DFT results

DFT (r2SCAN) run on amorphous InGaZnO4, O atom (bonded to 2 Ga and 1 Zn; 3.01 Å from the defect) at interstitial H (charge -1; as H on metal; nearest metals Zn at 1.7 Å, Zn at 1.8 Å, Ga at 3.0 Å, Ga at 3.0 Å and Zn at 3.2 Å) (remark: such values missed their lab check; a learned potential made the glass; usually not the lowest form at this charge) finished: ¹⁷O quadrupole coupling constant (C_Q) = 4.05 MHz, EFG asymmetry parameter η = 0.24